{"formula": "a-InGaZnO (In:Ga:Zn = 3:1:1) with one O atom replaced by N", "case": "site: O, original bonds: O–Ga 1.85 Å, O–Ga 1.95 Å, O–In 2.16 Å", "xc": "r2SCAN meta-GGA", "remark": "a learned potential made the glass; not checked against measurements, and a related check on crystals missed; one site in one model; in a larger cell the conduction band may take its electrons", "charge-state transition level (+1/−1) referenced to the VBM [eV]": 1.21}
{"formula": "Se interstitial inside the layer of free-standing monolayer 2H-WSe2", "xc": "HSE06 hybrid DFT", "remark": "the same atoms are lower as another defect; such values missed their lab check", "charge-state transition level (0/−1) referenced to the VBM [eV]": 1.76, "charge-state transition level (0/−1) under the CBM [eV]": 0.32, "defect level ε(0/-1) with respect to the vacuum level [eV]": -3.72}
{"formula": "wurtzite indium(III) nitride", "sg": "P63mc, #186", "case": "H replacing N (H_{N})", "xc": "DD-RSH-CAM + a hydrogenic model with r2SCAN's band mass", "remark": "an unsure finite-size correction; this method missed its lab check", "charge-state transition level (+2/+1) referenced to the VBM [eV]": 0.66, "charge-state transition level (+2/+1) under the CBM [eV]": 0.02, "charge-state transition level (+1/0) referenced to the VBM [eV]": 0.68, "charge-state transition level (+1/0) under the CBM [eV]": 0.00}
{"formula": "alpha-quartz silicon dioxide", "case": "O interstitial (O_{i}), charge-state-specific ground-state geometry", "xc": "HSE06 hybrid DFT", "remark": "not checked against measurements", "charge-state transition level (0/−1) referenced to the VBM [eV]": 4.19, "pressure coefficient of the (0/-1) charge transition level with respect to the valence band edge [meV/GPa]": -53, "d[EC − ε(0/-1)]/dP [meV/GPa]": 158}
{"formula": "IGZO (InGaZnO4)", "sg": "P2/m, #10", "case": "Li replacing Zn (Li_{Zn}), ordered cations, ground-state configuration in each charge state", "xc": "HSE06 hybrid DFT", "remark": "not checked against measurements", "charge-state transition level (+1/0) referenced to the VBM [eV]": 0.23, "pressure coefficient of the (+1/0) charge transition level with respect to the valence band edge [meV/GPa]": -20, "d[EC − ε(+1/0)]/dP [meV/GPa]": 43}
{"formula": "wurtzite ZnO", "sg": "P63mc", "case": "Rh on Zn's site", "xc": "HSE06 hybrid DFT", "remark": "less sure for a partly filled d or f shell; a charge may not be stable; the host's gap may be too narrow", "charge-state transition level (+2/+1) referenced to the VBM [eV]": 1.01, "charge-state transition level (+2/+1) under the CBM [eV]": 1.53, "charge-state transition level (+1/0) referenced to the VBM [eV]": 1.20, "charge-state transition level (+1/0) under the CBM [eV]": 1.35}
{"formula": "hawleyite (cadmium sulphide)", "case": "As replacing S (As_{S})", "xc": "HSE06 hybrid DFT", "remark": "a charge may not be stable; an unsure finite-size correction; not checked against measurements", "charge-state transition level (+5/+3) referenced to the VBM [eV]": 0.03, "charge-state transition level (+5/+3) under the CBM [eV]": 2.08}
{"formula": "ferroelectric LiNbO3", "sg": "R3c", "case": "Ga on Nb's site", "xc": "r2SCAN with HSE06 band edges", "remark": "a charge may not be stable; the carriers may be the host's own; the host's gap is unsure; the carriers probably lie mostly on the host's atoms", "charge-state transition level (+4/+3) referenced to the VBM [eV]": 0.45, "charge-state transition level (+4/+3) under the CBM [eV]": 4.58}